| Formula | System | Theory | Remark | Result |
|---|---|---|---|---|
| reaction Rh(C2H4)2(acac)* → Rh(C2H4)2* + acac* on Rh(111) precovered with 10.2 O per nm² | 1.57 nm² cell, acac: acetylacetonate | harmonic transition-state theory on rev-vdW-DF2 | this method missed its lab check on clean surfaces' barriers; includes a transfer of charge that depends on the cell, and is probably overstated; may be too fast, as any rise to the separated fragments isn't counted | log10 of the forward rate constant in s⁻¹ at 200 °C -3.9; log10 of the forward rate constant in s⁻¹ at 300 °C -0.8; log10 of the forward rate constant in s⁻¹ at 400 °C 1.4 |
| reaction CH3OH* → CH3* + OH* on Ir(111) precovered with 2.5 Me-amd per nm² | 1.61 nm² cell, Me-amd: N,N'-dimethylacetamidinate | harmonic transition-state theory on r2SCAN+rVV10//rev-vdW-DF2 | the same calculation in rev-vdW-DF2 missed its lab check on clean surfaces' barriers; a lower path, on which other bonds change too, may exist | log10 of the forward rate constant in s⁻¹ at 200 °C -9.5; log10 of the forward rate constant in s⁻¹ at 300 °C -5.7; log10 of the forward rate constant in s⁻¹ at 400 °C -3.0; log10 of the reverse rate constant in s⁻¹ at 300 °C, per site at unit coverages -7.7; log₁₀ of the reaction probability per gas-surface collision at 300 °C, without blocking by the layer -15.0 |
| reaction Ru(CH2CHCHCH2)(PhEt)* → Ru(PhEt)* + CH2CHCHCH2* on Ru(0001) precovered with 0.6 PhEt per nm² | 1.59 nm² cell, PhEt: ethylbenzene | harmonic transition-state theory on r2SCAN+rVV10//rev-vdW-DF2 | the same calculation in rev-vdW-DF2 missed its lab check on clean surfaces' barriers; a bond is so stretched that an adsorbate may be little more than its pieces; the barrier may be far too high, as the path may not begin at the reactant's lowest pose; DFT didn't follow the whole path; may be too fast, as any rise to the separated fragments isn't counted | log10 of the forward rate constant in s⁻¹ at 200 °C 5.4; log10 of the forward rate constant in s⁻¹ at 300 °C 6.7; log10 of the forward rate constant in s⁻¹ at 400 °C 7.7 |
| reaction Cu(P(CH3)3)(Cp)* → Cu(cyclo[CCHCHCHCH])(P(CH3)3)* + H* on Al-terminated θ-CuAl2(001) precovered with 3.3 (Cp) per nm² | lateral cell area: 1.83 nm² | harmonic transition-state theory on optB88-vdW//rev-vdW-DF2 | the same calculation in rev-vdW-DF2 missed its lab check on clean surfaces' barriers; the surface itself rearranges; the layer rearranges into a higher form than its reference, and a lower one may exist; the search may have missed a lower arrangement of the layer; may be too fast, as any rise to the separated fragments isn't counted | log10 of the forward rate constant in s⁻¹ at 200 °C 2.9; log10 of the forward rate constant in s⁻¹ at 300 °C 4.4; log10 of the forward rate constant in s⁻¹ at 400 °C 5.4 |
| Mo(N(CH3)2)4(a) → Mo(N(CH3)2)3(a) + N(CH3)2(a) on Mo(110) at an Al precoverage of 14.3 nm⁻² | lateral cell area: 1.75 nm² | harmonic transition-state theory on r2SCAN+rVV10//rev-vdW-DF2 | the same calculation in rev-vdW-DF2 missed its lab check on clean surfaces' barriers; the path may rise further; only an estimate, as no saddle converged; may be too fast, as any rise to the separated fragments isn't counted | log10 of the forward rate constant in s⁻¹ at 200 °C 6.8; log10 of the forward rate constant in s⁻¹ at 300 °C 7.7; log10 of the forward rate constant in s⁻¹ at 400 °C 8.4; log10 of the reactive sticking coefficient at 300 °C -0.9 |
| Ni(CH2CHCH2)2(ads) → Ni(CH2CHCH2)(CH2CHCH)(ads) + H(ads) on NiSi(010) (Ni/Si termination, b < a < c) | - | harmonic transition-state theory on rev-vdW-DF2 | this method missed its lab check on barriers | log10 of the forward rate constant in s⁻¹ at 200 °C 3.7; log10 of the forward rate constant in s⁻¹ at 300 °C 5.4; log10 of the forward rate constant in s⁻¹ at 400 °C 6.7; log10 of the reverse rate constant in s⁻¹ at 300 °C, per site at unit coverages 3.9; log10 of the reactive sticking coefficient at 300 °C 0.0 |
| reaction Al(N(CH3)2)2(acac)* → Al(N(CH3)2)2* + acac* on Al-terminated Ni2Al3(10-11) | acac: acetylacetonate | harmonic transition-state theory on RPBE//rev-vdW-DF2 | the saddle has no imaginary mode on a rigid slab | log10 of the forward rate constant in s⁻¹ at 200 °C 3.6; log10 of the forward rate constant in s⁻¹ at 300 °C 5.3; log10 of the forward rate constant in s⁻¹ at 400 °C 6.5; log10 of the reverse rate constant in s⁻¹ at 300 °C, per site at unit coverages 6.4; log10 of the reactive sticking coefficient at 300 °C -6.3 |
| reaction Al(CH3O)I* → AlI* + CH3O* on Al-terminated D0₂₃-ZrAl3(110) | - | harmonic transition-state theory on optB88-vdW//rev-vdW-DF2 | the same calculation in rev-vdW-DF2 missed its lab check on barriers | log10 of the forward rate constant in s⁻¹ at 200 °C 4.7; log10 of the forward rate constant in s⁻¹ at 300 °C 6.0; log10 of the forward rate constant in s⁻¹ at 400 °C 7.0; log10 of the reverse rate constant in s⁻¹ at 300 °C, per site at unit coverages 8.9 |
| Br loss from SiHBr2* to give SiHBr* and Br* on the Si-terminated (10-11) facet of hexagonal-phase MoSi2 | - | harmonic transition-state theory on rev-vdW-DF2 | this method missed its lab check on barriers; the surface itself rearranges; a bond is so stretched that an adsorbate may be little more than its pieces; the path may not begin at the reactant's pose | log10 of the forward rate constant in s⁻¹ at 200 °C 10.4; log10 of the forward rate constant in s⁻¹ at 300 °C 10.8; log10 of the forward rate constant in s⁻¹ at 400 °C 11.1 |